Simulation summary

- (11-20)-oriented hexagonal FeCo surface [P-6m2], 4.8 Å film: PBE (remark: doubtful) magnetization M 2.3 μB/atom
- Fe2Ni3, (001) film, about 13 Å thick ({110} on the underlying cubic axes): PBEsol magnetization M 1.5 μB/atom
- monoclinic CoRuSi2 [P2_1]: PBEsol magnetization M 0.2 μB/atom
- (010)-oriented monoclinic NiPdCoFe3 surface [Cm], 5.4 Å film: PBEsol magnetization M 1.9 μB/atom
- (001)-oriented cubic NiCo surface [Fd-3m], 6.9 Å film: PBEsol (remark: doubtful) magnetization M 1.3 μB/atom
- hexagonal CrZrN2 [P-6m2]: PBEsol magnetization M 0.4 μB/atom
- cubic PrMg3 [Fm-3m]: PBE (remark: not the ground state) magnetization M 0.6 μB/atom
- L12 Fe3Pt [Pm-3m], (111) surface, 4.2 Å film: PBE magnetization M 2.3 μB/atom
- hexagonal Co2Fe [P-6m2]: r2SCAN magnetization M 2.0 μB/atom
- (001)-oriented monoclinic Co3Fe surface [C2/c], 6.1 Å film: PBEsol magnetization M 1.9 μB/atom
- rhombohedral InTiO3 [R3c]: PBE magnetization M 0.1 μB/atom
- orthorhombic Al5Pt2NiCoRu [Amm2]: PBE magnetization M 0.1 μB/atom
- (001)-oriented orthorhombic SnMnCu2 surface [Cmcm], 4.3 Å film: PBEsol magnetization M 1.0 μB/atom
- L21 SnCo2V: LDA magnetization M 0.6 μB/atom; vs measured: saturation moment per atom = 0.302 μB (L2_1 Heusler)
- cubic NiMg3O4 [Pm-3m]: HSE06 (remark: not the ground state; doubtful) magnetization M 0.2 μB/atom
- (111)-oriented L12 Ni3Pt surface [Pm-3m], 4.2 Å film: PBEsol magnetization M 0.6 μB/atom
- (110)-oriented orthorhombic Ni2PtFe surface [Pmmm], 6.3 Å film: PBEsol magnetization M 1.2 μB/atom
- MgCoO2 [Pmn21], (100) surface, 6.6 Å film: PBE0 (remark: not the ground state) magnetization M 0.8 μB/atom
- MgO, (110) surface slab, about 14 Å thick, with Ni for the outermost Mg: LDA magnetization M 0.2 μB/atom
- (101)-oriented tetragonal Co2SrP2 surface [I4/mmm], 7.1 Å film: PBEsol magnetization M 0.0 μB/atom
- (010)-oriented orthorhombic CoFeB surface [Ima2], 7.5 Å film: PBEsol magnetization M 1.0 μB/atom
- (001)-oriented Ni surface, 8.8 Å film: PBE magnetization M 0.7 μB/atom
- MnTe2, (001) surface slab, about 8 Å thick, with Cr for the outermost Mn: PBE magnetization M 0.8 μB/atom
- FePt3Ni2 [P4/mmm]: PBEsol magnetization M 0.9 μB/atom